[r2SCAN+rVV10] clean NiAl(110) surface, surface Al atom (bonded to 6 Ni and 4 Al, and to O of the adsorbate; level with the adsorbate-free surface's top heavy atom) beside intact adsorbed hexafluoroacetylacetone (enol), adsorbed at an areal density of 1.08/nm²: smallest bond length d(Al–Ni) = 2.37 Å, largest bond length d(Al–Ni) = 2.91 Å, min. Al-Al bond distance = 2.80 Å, length of the longest aluminum–aluminum bond = 2.95 Å, surface–adsorbate Al–O bond length = 1.89 Å